According to r²SCAN, a dilute Te solute in V5Se4 in C2/m (remark: it replaces Se; with a chemical potential of -2.12 eV for the replaced atom) has an enthalpy of dissolution of the solute from its elemental form of -1.22 eV.
According to r²SCAN, a dilute Co solute in antiperovskite Mn4N in Pm-3m (remark: it replaces Mn; with a chemical potential of -0.04 eV for the replaced atom) has an enthalpy of dissolution of the solute from its elemental form of -0.46 eV.
According to r²SCAN, an isolated S solute atom in Cr in Im-3m, #229 (remark: it replaces Cr) has an enthalpy of dissolution of the solute from its elemental form of 1.30 eV, a heat of solution ΔH_sol at the solubility limit of 3.09 eV, a solute-induced volume change of -1.4 Å³ per solute atom and an impurity moment μ_imp of 0.1 μ_B.
According to r²SCAN, an isolated Nb solute atom in Fe3Ge in Pm-3m, #221 (remark: it replaces Fe; with a chemical potential of -0.1 eV for the replaced atom) has an enthalpy of dissolution of the solute from its elemental form of -0.09 eV.
According to r²SCAN, a dilute Mn solute in CoFe2Se4 in C2/m (remark: it replaces Fe; with a chemical potential of -0.56 eV for the replaced atom) has an enthalpy of dissolution of the solute from its elemental form of -1.46 eV.
At the r²SCAN level, an isolated Nb solute atom in cubic Laves phase LaAl2 in Fd-3m, #227 (remark: it replaces Al; with a chemical potential of -0.69 eV for the replaced atom) shows an enthalpy of dissolution of the solute from its elemental form of 0.62 eV.
At the r²SCAN level, a dilute Pt solute in PdIn in Pm-3m (remark: it replaces Pd; with a chemical potential of -0.66 eV for the replaced atom) shows an enthalpy of dissolution of the solute from its elemental form of -0.54 eV.
According to r²SCAN, an isolated Y solute atom in BaIn4 in I4/mmm, #139 (remark: it replaces Ba; with a chemical potential of -2.51 eV for the replaced atom) has an enthalpy of dissolution of the solute from its elemental form of -0.59 eV.